Computed values

crystal	method	valence band offset ΔE$_{v}$ (positive if lower in La$_{2}$Hf$_{2}$O$_{7}$) [eV]	conduction band offset ΔE$_{c}$ (positive if lower in La$_{2}$Hf$_{2}$O$_{7}$) [eV]
film of Cu$_{2}$O (110) (Pn$\bar{3}$m) on La$_{2}$Hf$_{2}$O$_{7}$ (110) (Fd$\bar{3}$m)	r2SCAN+rVV10 with HSE06 band edges	2.84	-1.11